## ordered Hf0.5Zr0.5O2 (Cmmm), boron at the oxygen position (BO), on the 4j site with 2 Hf + 1 Zr neighbours at a mean 2.10 Å
DD-RSH-CAM results
B–Zr nearest-neighbour bond length for charge -3: 2.14 Å
B displacement from the ideal lattice site, charge state -3: 0.72 Å